Computed values

* (213) twin interface in NiSi (MnP type): DFT (PBEsol) (remark: not checked against measurements) work of separation 3.36 J/m²
* C11b-phase MoSi2 bicrystal boundary of symmetric tilt type, with grain boundary plane (105) and rotation axis [010]: DFT (PBEsol) (remark: not checked against measurements) work of separation 3.66 J/m²
* the Σ9 (111)/(-1-15)[1-10] asymmetric tilt grain boundary in CsCl-type IrAl: DFT (PBEsol) (remark: not checked against measurements) work of separation 3.67 J/m²
* Σ13 (510)[001] symmetric tilt grain boundary in rock-salt TiN: RPBE (remark: not checked against measurements) work of separation 0.94 J/m²
* bcc Fe Σ13(320)[001] symmetric tilt GB: RPBE (remark: not checked against measurements; may depend on the cell's size) work of separation 3.18 J/m²
* Σ75 (7-51)[11-2] symmetric tilt grain boundary in fcc Au: DFT (PBEsol) (remark: not checked against measurements; a lower structure may exist; the work of separation may be too high; may not be converged; may depend on the cell's size; the boundary is a wide layer) work of separation 2.10 J/m²
* C54 TiSi2(001)/TiSi2(001) interface with 28.8 O atoms/nm², stack given bottom-up, no twist between close-packed rows, shortest axis a, longest axis c: DFT (PBEsol) (remark: the same calculation in r2SCAN missed its lab check; an idealized interface; a lower structure may exist) work of separation (at the weakest cut) 0.92 J/m²
* Rh/C/Rh sandwich with fcc (111) leads and an C coverage of 12.4 atoms/nm², bottom to top, close-packed rows parallel, leads twinned: DFT (PBEsol) (remark: the same calculation in r2SCAN missed its lab check; an idealized interface; a lower structure may exist) work of separation (at the weakest cut) 4.07 J/m²
* the (210) twin boundary in monoclinic HfO2: hybrid DFT (HSE06) (remark: not checked against measurements; a lower structure may exist) work of separation 1.95 J/m²
* bcc Mo(110) / 7.2 Cl atoms per nm² / hcp Ru(0001) junction, bottom-to-top order, 14:15 surface-cell match, maximum strain 1.4%, 11° twist between close-packed rows of successive crystals: DFT (PBEsol) (remark: the same calculation in r2SCAN missed its lab check; an idealized interface; a lower structure may exist) work of separation (at the weakest cut) 2.33 J/m²
* the (312) twin boundary in C11b WSi2: RPBE (remark: not checked against measurements) work of separation 2.40 J/m²
* the Σ5 (430)/(100)[001] asymmetric tilt grain boundary in CsCl-type NiAl: DFT (r2SCAN) (remark: not checked against measurements) work of separation 3.20 J/m²
* Σ43 (335)[1-10] symmetric tilt grain boundary in diamond-cubic C: DFT (r2SCAN) (remark: not checked against measurements) work of separation 7.75 J/m²
* Cu/H/Cu sandwich with fcc (111) leads and an H coverage of 3 atoms/nm², sequence from the lowest layer up, close-packed rows parallel, top and bottom leads aligned: DFT (r2SCAN) (remark: this method missed its lab check; an idealized interface) work of separation (at the weakest cut) 2.77 J/m²
* Σ11 (7 7 10)/(1 1 14)[1-10] asymmetric tilt grain boundary in bcc Ta: DFT (r2SCAN) (remark: not checked against measurements; a lower structure may exist; may depend on the cell's size) work of separation 4.46 J/m²
* the (30-32)[1-210] symmetric tilt grain boundary in hcp Os: DFT (r2SCAN) (remark: not checked against measurements) work of separation 5.70 J/m²
* Σ3 (774)/(558) [1-10] asymmetric tilt GB in bcc Mo: RPBE (remark: not checked against measurements) work of separation 3.90 J/m²
* (-112) twin boundary in monoclinic ZrO2: hybrid DFT (HSE06) (remark: not checked against measurements; a lower structure may exist; may depend on the cell's size) work of separation 1.39 J/m²
* (11-21) twin interface in TaN (WC type): DFT (PBEsol) (remark: not checked against measurements) work of separation 4.93 J/m²
* Σ5 (210)[001] symmetric tilt grain boundary in θ-CuAl2: RPBE (remark: not checked against measurements) work of separation 1.71 J/m²
* Σ59 (7-13) symmetric [11-2] tilt boundary in fcc iridium: DFT (PBEsol) (remark: not checked against measurements) work of separation 4.93 J/m²
* Σ55 (756)[11-2] symmetric tilt grain boundary in bcc Nb: DFT (r2SCAN) (remark: not checked against measurements; the work of separation may be too high) work of separation 3.82 J/m²
* Σ5 (740)/(810)[001] asymmetric tilt grain boundary in diamond-cubic Si: DFT (PBEsol) (remark: not checked against measurements) work of separation 2.72 J/m²
* Σ7 (321)[-111] symmetric tilt grain boundary in rock-salt HfN: DFT (r2SCAN) (remark: not checked against measurements) work of separation 2.82 J/m²